- α-quartz SiO₂(101̄0) with 7.6 × 10¹⁴ vicinal silanols cm⁻², etch step (*O)3Si(OH) + H2O(g) → (*O)2Si(OH)2 + *OH (H2O breaking the Si-O back bond, with a neighbouring group of the surface as the proton's relay), A_cell = 1.31 nm²: transition-state theory on r2SCAN+rVV10 (remark: this method missed its lab check on barriers) log10 of the elementary-step rate per free surface site in s⁻¹ from the gas at p = 1 Torr and T = 25 °C -28.9, log10 of the elementary-step rate per free surface site in s⁻¹ from the gas at p = 1 Torr and T = 250 °C -16.1, log10 of the elementary-step rate per free surface site in s⁻¹ from the gas at p = 1 Torr and T = 600 °C -9.2, log10 of the forward rate constant (s⁻¹) at 25 °C, starting from the adsorbed reactant -28.3, log10 of the forward rate constant (s⁻¹) at 250 °C, starting from the adsorbed reactant -11.2, log10 of the forward rate constant (s⁻¹) at 600 °C, starting from the adsorbed reactant -2.2